| Formula | Symmetry | System | Theory | Remark | Surface formation energy [J m-2] |
|---|---|---|---|---|---|
| Zr2TiRuN4 | P21/m | (010) surface, 6.4 Å film | HSE06 hybrid DFT | doubtful: it includes the strain energy of another functional's geometry | 2.46 |
| BaPdSiGe2 | No. 107 | (1 0 0) facet, 9.0 Å thick | DFT (PBEsol) | - | 0.87 |
| RbSmC2O6 | No. 15 | (0 0 1) facet, 6.7 Å thick | DFT (PBEsol) | - | 0.31 |
| HfZr2Co3 | No. 164 | (10-10) facet, 7.7 Å thick | r2SCAN meta-GGA | doubtful | 2.30 |